Calculated properties

Calculations on ordered In₀.₄Ga₀.₆P₀.₄Sb₀.₆ [Imm2, #44] with SCAN (remark: doubtful: it includes the strain energy of another functional's geometry) yield a mixing enthalpy with respect to Imm2 In₅P₂Sb₃ and Imm2 Ga₅P₂Sb₃ of -6.337 meV per atom.
With PBEsol, we obtain for ordered In₀.₂Ga₀.₈P₀.₄Sb₀.₆ [Imm2, #44] a mixing enthalpy with respect to Imm2 In₅P₂Sb₃ and Imm2 Ga₅P₂Sb₃ of 13.83 meV per atom.